1. NiSn3(PO4)4 [Pm, #6]: r2SCAN+U energy above hull 113 meV/atom, density 4.38 g/cm³, formation energy with spin-orbit coupling -2.094 eV/atom
2. Sr3Au2In7 [R-3m, #166]: r2SCAN states at Fermi level with spin-orbit coupling 0.41 per eV per atom